Simulation summary

Formula & System & Method & Remark & Formation energy (charge +1) [eV] & Formation energy (charge 0) [eV] \\
\hline
oxygen vacancy near the a-SiO$_{2}$/β-Ga$_{2}$O$_{3}$(010) interface & 5.8 Å into the amorphous SiO2 from interface 1, at a site bonded to 2 Si, Fermi level at the VBM of β-Ga2O3, against O2 molecules & HISS & one site in one model; not checked against measurements & 3.43 & 5.90 \\